Formula & Symmetry & System & Theory & Remark & Result \\
\hline
gaseous Cu(acac)(thf)⁺ & - & doublet, cation of: (acetylacetonato)(tetrahydrofuran)copper & ωB97X-D3(BJ) & - & shortest centre–ligand Cu–O bond distance 1.808 Å; maximum centre-to-ligand Cu–O distance 1.907 Å; smallest angle between two Cu–O bonds at the same Cu atom 100 deg; widest O–Cu–O angle 157 deg \\
diamond cubic silicon & Fd$\bar{3}$m & complex of a substitutional In atom and Fe at an interstitial site, net spin 4 μB at charge +1 and 3 μB at charge 0 & DFT-r2SCAN & one charge would lose its carrier to a band; such values missed their lab check & effective vibrational energy ħΩ of the charge +1 state along the +1/0 configuration coordinate 19 meV; reorganization energy in charge state 0, from the optimized geometry of charge state +1 0.06 eV; HR factor, q = 0, starting at the q = +1 geometry 3.2; effective vibrational energy ħΩ of the charge 0 state along the +1/0 configuration coordinate 20 meV \\
2D TiOCl$_2$ (monolayer, NbOI$_2$ prototype) & - & in a form that is antipolar, with alternate rows of cells reversed, on the polar form's lattice & DFT-r2SCAN & not checked against measurements & energy change on going from the polar form to this one -1.5 meV per 8-atom cell \\
Tl-doped 3C-SiC (F-43m, 7.6×10²⁰ cm⁻³, 1.56% of Si sites substituted) & - & periodic array of neutral dopants, at the undoped r2SCAN lattice, no spin-orbit coupling & LAK on r2SCAN geometries & not checked against measurements; the valence band edge is ill-defined & calculated mean energy of the in-gap dopant band (minority spin, VBM = 0) 0.34 eV; calculated onset of the impurity band in the gap (minority spin, VBM set to zero) 0.23 eV; calculated height of the minority-spin in-gap dopant band top above the VB edge 0.44 eV; percentage occupancy of the spin-down (minority) impurity band in the gap 51 %; fraction of the minority-spin in-gap impurity band localized on Tl 15 %; in-gap IB weight on the NN atoms of Tl (minority spin, ↓) 33 % \\
ZnTe & F-43m & Al on Zn's site next to Al on Zn's site, charge 0, Cs symmetry, local vibrational mode: the highest of 5, shared by the defect's Al and Al & DFT-r2SCAN & - & mode frequency (harmonic) 389 cm⁻¹; harmonic mode frequency ω (64-site supercell, Brillouin zone sampled at one point) 389 cm⁻¹ \\
hexagonal lanthana & P$\bar{3}$m1 & complex of a Ge dopant on a La site and an O self-interstitial, charge +2, spin 1/2, about C1 symmetry, nucleus: La with 7 O at 2.31 to 2.72 Å, 3.64 Å from the atom with the most spin & PBEsol on HSE06 geometries & the isotropic part lacks core polarization & ¹³⁹La isotropic hyperfine coupling constant 6.44 MHz; anisotropic ¹³⁹La hyperfine coupling constant b (A∥ = a + 2b) 10.0 MHz \\
alpha-quartz silica & P3$_2$21 & complex of a Ga dopant on a Si site and a P dopant on a Si site, charge +1, spin 1/2, about C1 symmetry, nucleus: O with 2 Si at 1.59 to 1.64 Å, 2.59 Å from the atom with the most spin & r2SCAN on HSE06 geometries & HSE06, which gave the structure, may spread the hole too far; in a test radical the isotropic part was over 25% off the all-electron value & a$_{iso}$(¹⁷O) -3.52 MHz; uniaxial hyperfine constant b of the oxygen-17 nucleus (A∥ = a + 2b) -8.25 MHz \\
the aqueous cleavage of the Zr-O bond of Zr(OH)3-OZr(OH)3 (a cluster model of ZrO2) by F⁻ & - & 1 further explicit water, etchant at 1 mol/L, a path on which the metal first binds the new group & r2SCAN-D4/SMD//B3LYP-D4 & this method missed its lab check; includes the metal's uptake of water; the metal may hold too few waters; with so few waters the separated reactants lie too high, so the etchant seems too reactive; forms with a further bridge, which can be much lower, were left out & ΔG of the product complex vs. separated reactants (25 °C) -46.3 kJ/mol \\
H at an interstitial site in amorphous In-Sn oxide (In:Sn = 1:1 at. ratio) & - & mean over sites & DD-PBE0 & a learned potential made the glass; not checked against measurements; some of its traps are shallow in r2SCAN, and may ionise in a larger cell & charge-state transition level (-1/+1) under the CBM -0.64 eV; +1/-1 defect level depth below the conduction band edge (positive = below E$_C$), after any hop to a lower-energy site in each charge state -0.66 eV \\
disilicon dinitride oxide & Cmc2$_1$ & B dopant on a Si site, charge +1, C1 symmetry, atom: the defect's B, with 1 O and 3 N as neighbours & DFT-r2SCAN & - & largest wavenumber from the one-atom partial Hessian (rest of the lattice frozen) 741 cm⁻¹; Einstein wavenumber along the intermediate principal axis (all other atoms fixed) 629 cm⁻¹; Einstein wavenumber along the softest principal axis (all other atoms fixed) 603 cm⁻¹ \\
Sn on Ga's site near the interface of amorphous HfO2 on amorphous InGa3Zn2O8 & - & 0.4 Å into the amorphous InGa3Zn2O8 from interface 2, at a site bonded to 4 O & TASK & one site in one model; the glass itself may hold the carrier; not converged with the cell's size; the same calculation in HSE06 missed its lab check & defect level (+1/-1) above E$_V$ of a-InGa$_3$Zn$_2$O$_8$ 2.65 eV \\
zinc-blende GaAs & F-43m & Cr on Ga's site, charge -1, spin 2, about Cs symmetry, nucleus: Ga with 4 As at 2.41 to 2.46 Å, 4.07 Å from the atom with the most spin & DD-PBE0 on HSE06 geometries & the isotropic part lacks core polarization & gallium-69 contact hyperfine constant 41.0 MHz; anisotropic part (A∥ − a$_{iso}$)/2 of the ⁶⁹Ga hyperfine interaction 0.78 MHz \\
indium nitride & P6$_3$mc & wurtzite structure, in tension along [0001], other stresses relaxed & DFT-r2SCAN & - & shortest In–N bond length at peak stress among bonds present in the unstrained crystal 2.18 Å; maximum In–N bond length at peak stress (bonds as defined in the unstrained crystal) 2.47 Å \\
otherwise bare GaN(10$\bar{1}$0) & - & reaction N2H4(g) + CH3* → N2H3* + CH4(g) (exchange with a surface group; the molecule's H atom bonds to the surface group's C atom, and the rest of the molecule stays on the surface) at a surface Ga atom, a neighbouring N bears H, 1.32 nm² cell & rev-vdW-DF2//r2SCAN+rVV10 & not checked against measurements & pre-reaction adsorption energy, negative when bound -2.00 eV; ΔE$_{rxn}$ from the separated reactants to the separated products -0.71 eV; reaction energy excluding product desorption (separated reactants to adsorbed products) -0.91 eV; product desorption energy 0.21 eV \\
non-crystalline In-Zn oxide of metal composition In:Zn = 1:1 & - & O atom (bonded to 1 In and 3 Zn; 3.28 Å from the defect) at an O vacancy holding one H (charge +1; as H on metal; the missing O was bonded to 1 In and 2 Zn; nearest metals Zn at 1.7 Å, Zn at 1.9 Å, In at 2.2 Å, Zn at 3.3 Å and Zn at 3.5 Å) & DFT-r2SCAN & not checked against measurements; a learned potential made the glass; without the cell's charged background, about 0.2 eV higher per unit of positive charge; with the core hole its sign may differ & initial-state O 1s core-level shift (CLS) from the mean O binding energy in the defect-free film 0.22 eV; initial-state O 1s core-level binding energy shift relative to the same atom in the defect-free structure 0.12 eV \\
bare monoclinic-phase HfO$_2$ ($\bar{1}$11) substrate & - & surface Hf atom (bonded to 6 O, and to I of the adsorbate; 1.3 Å below the adsorbate-free surface's top heavy atom; one of 4 alike) beside reacted SiI4 (split into I3Si (on Hf and O) and I (on Hf)), coverage 0.76 per nm² & r2SCAN ΔSCF on r2SCAN+rVV10 geometries & its lab check passed, but had no case like this; other products may be lower; less sure for a transition metal in a compound & hafnium 4f7/2 core-electron binding energy shift (ΔCEBE) from the same level in the substrate -0.07 eV; initial-state contribution to the Hf 4f7/2 core-level shift relative to the substrate peak 0.02 eV; core-hole screening contribution to the Hf 4f7/2 BE shift relative to the substrate signal -0.09 eV \\